Calculated properties

We ran PBEsol on the band of the Si-O stretch of O bonded to Hf and Si (mixed with the antisymmetric Hf-O stretch of O bonded to Hf and Si; the lower in wavenumber of 2 such; one mode per cell) at the reacting site before the step (O)2HfCl2* + H2O → (O)2HfCl(OH)* + HCl (earlier: HfCl4 binds at O-H and loses Cl as HCl, then the grafted group loses Cl as HCl to another O-H) on amorphous SiO2 with 4.1 OH/nm² (1.5 nm² cell) (remark: not checked against measurements; one small patch, and a learned potential made the glass; rough, from few k-points) and found that its in-plane IR intensity per cell (x + y) is 1200 km/mol. We ran RPBE + a Boltzmann size-effect model on PRuTi [P-62m, hexagonal] ((0001) top surface, current in that plane and perpendicular to [11-20], single crystal with fully diffuse surfaces) (remark: not checked against measurements; its bulk resistivity comes from a calculation that missed its lab check; the phonons aren't converged; the lattice has imaginary phonons at 295 K in one or more functionals; the mean free path is too short for Boltzmann transport to be reliable) and found that its square-wire resistivity at 295 K and 5 nm linewidth is 863 μΩ-cm, its square-wire resistivity at 295 K and 10 nm linewidth is 830 μΩ-cm and its square-wire resistivity at 295 K and 20 nm linewidth is 815 μΩ-cm. When Si2H6(ads) → SiH3SiH2(ads) + H(ads) on Mo3Si(110) (Si termination, O precoverage 17.0 nm⁻²) (1.35 nm² cell) is calculated with RPBE//rev-vdW-DF2 (remark: the surface itself rearranges; the layer rearranges into a lower form than its reference; it may split as it lands; the layer has a lower arrangement that the search missed; the barrier may be too high, as the path starts above the reactants' lowest state; counts from the reactant's rearranged layer; the top may be too high, as its layer is in a higher form than the reactant's; the search may have missed a lower arrangement of the layer; may include a further rebuilding of the surface; the reactant is unbound in this method, so this means little), the activation energy from the adsorbed reactant is 4.43 eV. We ran r2SCAN on PBEsol geometries on a random distribution of S on the Ir sublattice of iridium (Ir) [Fm-3m, cubic] (2.9 per 100 lattice sites) (remark: not fully relaxed) and found that its approximate percentage of the projected density of states at E_F on Ir atoms is 100 % and its approximate percentage of the projected density of states at E_F on S atoms is 0.0 %. We ran HSE06 ΔSCF on r2SCAN geometries on a Ga atom (neighbours O at 1.82, 1.88 and 1.92 Å; H at 1.62 Å; nearest metal Ga at 3.09 Å; 1.62 Å from the defect) at an O vacancy holding two H (charge +2; as one H on metal and a hydroxyl; the missing O was bonded to 2 In and 1 Ga; nearest metals Ga at 1.7 Å, In at 2.3 Å, In at 2.9 Å, In at 3.3 Å and Zn at 3.4 Å) in a-In–Ga–Zn–O with cation ratio In:Ga:Zn = 3:1:1 (remark: not checked against measurements; a learned potential made the glass; includes a lasting rearrangement of the glass; without the cell's charged background, about 0.2 eV higher per unit of positive charge) and found that its core-electron binding energy shift ΔCEBE of Ga 2p from the Ga mean in the defect-free film is 0.71 eV. When an ordered monolayer of the phosphonic acid C6H2F5O3P (R-PO(OH)2 → RPO3H* + ½ H2, R = pentafluorophenyl) on bare (100)-oriented TiN surface (2.8 molecules per nm², 1 per cell) is calculated with rev-vdW-DF2, the average number of bonds formed with the substrate is 2 per molecule and the mean d(O_mol–Ti_surf) is 2.09 angstrom. When B on Te's site in rhombohedral Sb2Te3 [R-3m] (on the 6c site with 3 Sb neighbours at a mean 3.00 Å) is calculated with r2SCAN+rVV10, the boron Bader net charge at a total defect charge of -1 is -0.11 e and the boron Bader net charge at a total defect charge of -3 is -0.17 e. We ran rev-vdW-DF2 on Ni_3/m-HfO2(-111) with 2.3 terminal OH/nm² and 2.3 bridging OH/nm² (lowest form found, unreacted with the surface) (remark: the same calculation in r2SCAN+rVV10 missed its lab check; rests on an intact structure that is metastable against reacting with the surface) and found that its cluster binding energy per atom vs. separated adatoms on the surface (positive = bound) is 0.02 eV, its energy to remove one atom from the cluster as an isolated adatom is 0.56 eV and its formation energy per atom relative to the bulk metal is 1.87 eV. We ran r2SCAN on HSE06 geometries on Hg_Ti in rutile (titanium(IV) oxide) (charge -1, spin 1/2, about Ci symmetry, nucleus: Hg with 6 O at 2.11 to 2.31 Å, part of the defect and with the most spin) (remark: this charge is never the stable one; the isotropic part lacks core polarization) and found that its ¹⁹⁹Hg isotropic hyperfine parameter a is -1023 MHz and its anisotropic ¹⁹⁹Hg hyperfine constant b (A∥ = a + 2b) is -117 MHz. We ran r2SCAN on an O atom (bonded to 2 Ga and 1 Zn; 3.12 Å from the defect) at interstitial H (charge -1; as H on metal; nearest metals Ga at 1.5 Å, Zn at 2.2 Å, Ga at 2.7 Å, Ga at 3.0 Å and Ga at 3.3 Å) in amorphous Ga-Zn mixed oxide with a molar Ga-to-Zn ratio of 5:1 (remark: such values missed their lab check; a learned potential made the glass; usually not the lowest form at this charge; includes a lasting rearrangement of the glass) and found that its ¹⁷O QCC (C_Q) is 4.72 MHz and its asymmetry parameter of the nuclear quadrupole interaction is 0.24. We ran harmonic transition-state theory on rev-vdW-DF2 on the reaction Ni(dmap)2* → Ni(CH3N(CH3)CHCH(CH3)O)(dmap)* + H* on Ni/Si-terminated NiSi(111) precovered with 2.6 N(CH3)2 per nm² (1.54 nm² cell, dmap: 1-dimethylamino-2-propoxide) (remark: this method missed its lab check on clean surfaces' barriers; the layer rearranges into a higher form than its reference, and a lower one may exist; any barrier to entering the layer is left out; may be too fast, as any rise to the separated fragments isn't counted) and found that its log10 of the probability of reaction per impinging gas molecule at 300 °C, provided the layer does not block it is -0.3. We ran r2SCAN on PBEsol geometries on amorphous Ta72Al18N10 (melt-quenched) (remark: a learned potential made the glass) and found that its approximate fractional Ta character of the projected DOS at ε_F is 97 %, its approximate fractional Al character of the projected DOS at ε_F is 2 % and its approximate fractional N character of the projected DOS at ε_F is 1 %. When the ligand transfer F* + SiCl4 → Cl* + SiFCl3, which hands Cl to a top Mg atom (originally bonded to 5 F) on MgF2(110) surface (1.58 nm² cell) is calculated with rev-vdW-DF2//r2SCAN+rVV10 (remark: not checked against measurements; the ligand ends on another atom), the reaction energy from the strongest-bound state located to the separated products is 0.76 eV. We ran HSE06 on Ti_i in germanium (Ge) (at the measured lattice, charge +1, spin 3/2, about Td symmetry, nucleus: Ge with 4 Ge at 2.43 to 2.52 Å and 1 Ti at 2.57 Å, 2.57 Å from the atom with the most spin, mean of 4 alike) (remark: the isotropic part lacks core polarization) and found that its isotropic ⁷³Ge hyperfine constant is 4.78 MHz and its ⁷³Ge dipolar hyperfine constant T (A∥ = a_iso + 2T) is -0.26 MHz. We ran r2SCAN+rVV10 on the ligand transfer F* + SiHCl(CH3)2 → Cl* + SiHF(CH3)2, which hands Cl to a top Hf atom (originally bonded to 6 F) on amorphous HfOF2 (a-HfOF2) (1.39 nm² cell) (remark: one site of one small amorphous model) and found that its d(Cl–Hf) of the new bond in the product is 2.30 angstrom. We ran r2SCAN on a nearest-neighbor Al_Zr–Ta_Zr pair in m-zirconium(IV) oxide (charge 0, atom: Ta with 7 O at 1.94 to 2.29 Å, part of the defect) and found that its net Bader charge on Ta in the ground state is 2.92 e. When diffusion of the pair of substitutional Al and a vacancy on Si sites along the coincidence interface of tetragonal MoSi2(110) with Ti-terminated TiN(111) (matched at 4:9 surface cells, rotated by 0.1°, TiN strained by 0.9% and 0.6%) is calculated with r2SCAN (remark: this method missed its lab check; an idealized interface), the defect segregation energy, E_seg, from the MoSi2 bulk to the boundary (negative for attraction) is -0.85 eV. When the reaction Si-O + H2S → Si-SH + H-O of one molecule with one Si-O bond in La2Si2O7 in non-crystalline form (at one 1.58 Å bond picked for a low product, with the attacked Si bonded to 4 O, and the leaving O to 1 Si and 2 La at angles of 103° and 147° to the bond, before the molecule comes) is calculated with r2SCAN+rVV10 (remark: a learned potential made the glass), the Bader charge on Si at the site of attack is 3.21 e and the Bader charge q(O) of the leaving atom is -1.54 e. We ran r2SCAN on a Zn atom (bonded to 4 O; 2.57 Å from the defect) at an O vacancy holding two H (charge +2; as one H on metal and a hydroxyl; the missing O was bonded to 2 Ga and 1 Zn; nearest metals Ga at 1.7 Å, Zn at 2.0 Å, Ga at 2.9 Å, Zn at 3.0 Å and Ga at 3.3 Å) in amorphous Ga-Zn mixed oxide with a molar Ga-to-Zn ratio of 1:5 (remark: not checked against measurements; a learned potential made the glass; without the cell's charged background, about 0.2 eV higher per unit of positive charge; with the core hole its sign may differ) and found that its initial-state zinc 1s core-electron binding energy minus its mean value in the film without defects is 0.18 eV and its defect-induced initial-state shift in the Zn 1s binding energy of the same atom is 0.33 eV. When the decomposition of adsorbed WOF4 to adsorbed WOF3 and adsorbed F on silicon-terminated tetragonal WSi2(112) with 14.5 preadsorbed fluorine atoms per square nanometer (1.24 nm² cell) is calculated with r2SCAN+rVV10//rev-vdW-DF2 (remark: the same calculation in rev-vdW-DF2 missed its lab check on clean surfaces' barriers; the surface itself rearranges; the layer has a lower arrangement that the search missed; the layer rearranges into a higher form than its reference, and a lower one may exist; may include a further rebuilding of the surface), the activation energy from the adsorbed reactant is 2.07 eV. We ran detailed balance with unit sticking on optB88-vdW//rev-vdW-DF2 on SiH3Cl* on ScSi(010) (Sc/Si termination, cell with c < a < b) (remark: the same calculation in rev-vdW-DF2 missed its lab check on binding energies; some starts fell apart, so it may be short-lived) and found that its desorption rate constant at 200 °C, log10(k/s⁻¹) is 3.2, its desorption rate constant at 300 °C, log10(k/s⁻¹) is 5.5 and its desorption rate constant at 400 °C, log10(k/s⁻¹) is 7.0. We ran HSE06 on a nearest-neighbor La_Hf–W_Hf pair in ordered Hf0.5Zr0.5O2 [Pc, monoclinic] (polar orthorhombic phase, Hf and Zr in alternate (001) planes, charge -2, spin 3/2, about C1 symmetry, nucleus: W with 6 O at 2.07 to 2.19 Å, part of the defect and with the most spin) (remark: transition-metal guests' couplings missed their lab check; much of the isotropic part may be the PAW potential's error; the PAW potential made test molecules' isotropic parts too large; the orbital term is left out, and may be large; the isotropic part lacks core polarization; in a test radical the isotropic part was over 25% off the all-electron value) and found that its principal ¹⁸³W hyperfine coupling constant (smallest in magnitude) is -134 MHz, its intermediate-magnitude principal value of A(¹⁸³W) is -138 MHz and its ¹⁸³W hyperfine coupling A_zz (principal component with the largest absolute value) is -143 MHz. We ran harmonic transition-state theory on r2SCAN+rVV10//rev-vdW-DF2 on the reaction CH3CCHC(CH2)O* → CH2CCHC(CH2)O* + H* on Al-terminated NiAl(100) (remark: the same calculation in rev-vdW-DF2 missed its lab check on barriers) and found that its log10 k_fwd (s⁻¹) at 200 °C is 7.4, its log10 k_fwd (s⁻¹) at 300 °C is 8.4, its log10 k_fwd (s⁻¹) at 400 °C is 9.1 and its log10 of the reverse rate constant in s⁻¹ at 300 °C, per site at unit coverages is 2.9. We ran HSE06 on Ir_Ga in CuAu-type In0.5Ga0.5As (an ordered alloy, in its lowest form at each charge) (remark: not checked against measurements) and found that its Fermi level above E_V at which the stable charge state changes between +2 and +1, for a hydrostatic volume change of -1.5% is 0.098 eV, its Fermi level above E_V at which the stable charge state changes between +2 and +1, for a hydrostatic volume change of +1.5% is 0.137 eV, its (+2/+1) charge transition level above the VBM at -2% biaxial strain in the (001) plane is 0.098 eV, its (+2/+1) charge transition level above the VBM at +2% biaxial strain in the (001) plane is 0.112 eV, its Fermi level above E_V at which the stable charge state changes between +2 and +1, for the lowest-energy defect orientation at -1% strain under uniaxial stress along [100], indexed on the tetragonal cell is 0.042 eV and its Fermi level above E_V at which the stable charge state changes between +2 and +1, for the lowest-energy defect orientation at +1% strain under uniaxial stress along [100], indexed on the tetragonal cell is 0.059 eV. We ran B3LYP-D4/C-PCM on the third transition state in the aqueous cleavage of the Ta-O bond of TaO(OH)2-OTaO(OH)2 (a cluster model of Ta2O5) by H3PO4 (no further explicit waters, etchant at 1 mol/L, a path on which the metal first binds the new group; at this point: Ta-O breaks) and found that its tantalum–oxygen separation along the bond to the leaving group is 2.989 angstrom and its imaginary frequency (absolute value) is 87 cm-1. We ran r2SCAN on a Ga atom (with a share of the trapped electrons; neighbours O at 1.84, 1.92 and 1.99 Å; nearest metal Ga at 2.52 Å; 3.95 Å from the defect) at interstitial H (charge -1; as a hydroxyl; nearest metals Ga at 2.4 Å, Ga at 2.5 Å, Ga at 2.6 Å, Ga at 2.8 Å and Zn at 3.0 Å) in amorphous Ga-Zn oxide (Ga:Zn = 2:1) (remark: not checked against measurements; a learned potential made the glass; metals trap two of the electrons; includes a lasting rearrangement of the glass; without the cell's charged background, about 0.2 eV higher per unit of positive charge; with the core hole its sign may differ) and found that its initial-state gallium 1s core-electron binding energy minus its mean value in the film without defects is 0.10 eV and its defect-induced initial-state shift in the Ga 1s binding energy of the same atom is 0.27 eV. When a surface Ru atom (bonded to O and 9 Ru, and to N of the adsorbate; 1.1 Å below the adsorbate-free surface's top heavy atom; one of 2 alike) beside intact adsorbed NH on Ru(0001) with one hcp-bound O atom per four top-layer Ru atoms (2×2 periodicity) (coverage 0.99 per nm²) is calculated with r2SCAN on r2SCAN+rVV10 geometries, the Ru Bader charge (ground state) is 0.41 e and the final-state partial charge on Ru from Bader analysis, including the charge of the core hole is 0.08 e. We ran r2SCAN with half a core hole on an O atom (neighbours Ga at 1.84 Å (which has 4 O), Zn at 1.90 Å (3 O), Zn at 2.13 Å (4 O), In at 2.37 Å (6 O); 3.01 Å from the defect) at an O vacancy (charge +2; the missing O was bonded to 1 In, 1 Ga and 1 Zn; nearest metals Zn at 2.4 Å, In at 2.9 Å, Ga at 3.2 Å, Ga at 3.3 Å and Ga at 3.4 Å) in a-In–Ga–Zn–O with cation ratio In:Ga:Zn = 1:3:2 (1 eV broadening, energy scale calibrated to ZnO's measured peak) (remark: not checked against measurements; a learned potential made the glass) and found that its O K-edge XAS peak cross-section (1st of 2 peaks) is 1.31 Mb and its peak absorption cross section at the oxygen K edge (2nd peak out of 2) is 0.44 Mb. When an O atom (bonded to 3 In and 1 Zn; 2.79 Å from the defect) at an O vacancy (charge +2; the missing O was bonded to 2 In and 2 Zn; nearest metals In at 2.1 Å, Zn at 2.4 Å, In at 2.5 Å, Zn at 2.7 Å and Zn at 2.9 Å) in amorphous In-Ga-Zn oxide (In:Ga:Zn = 5:1:3) is calculated with LAK on r2SCAN geometries (remark: such values missed their lab check; a learned potential made the glass; includes a lasting rearrangement of the glass; the sign means little, as η is near 1), the ¹⁷O QCC (C_Q) is 2.22 MHz. When a C atom (bonded to 1 C at 1.69 Å and 3 Si at 1.91 to 1.96 Å; bonded to the added C; 6.4 Å into the 4H-SiC from the interface at the Si face (0001) of 4H-SiC) at C on Si's site (charge 0; 5.8 Å into the 4H-SiC from the interface at the Si face (0001) of 4H-SiC) in a stack of SiO2 on the (0001) and (000-1) surfaces of 4H-SiC is calculated with r2SCAN ΔSCF on HSE06 geometries (remark: atoms' shifts narrowly missed their lab check; one small model of the interface), the ΔBE(C 1s) vs. the interior average of defect-free 4H-SiC is 0.62 eV. We ran PBE0-D3(BJ)/SMD//B3LYP-D4 on HF2⁻ attack on a SiH2(GeH3)-OH cluster representing SiGe with Si–O bond rupture in aqueous medium (3 further explicit waters, etchant at 1 mol/L, associative path) (remark: this method missed its lab check; rough, as its top isn't a saddle) and found that its effective activation Gibbs energy at 25 °C (maximum rise above the lowest preceding minimum, reactants included) is 51.1 kJ mol⁻¹ and its log10 of the Eyring rate constant per bond (s⁻¹) at 25 °C and 1 M etchant is 3.8. When the gas-phase abstraction MoH2(EtCp)2 + OH → MoH2(cyclo[C(CH2CH2)CHCHCHCH])(EtCp) + H2O is calculated with PW6B95-D3(BJ)//ωB97X-D3(BJ) (remark: the same calculation in ωB97M-V missed its lab check on transition metals' reaction enthalpies), the enthalpy of reaction at 298 K is -65.5 kJ mol⁻¹.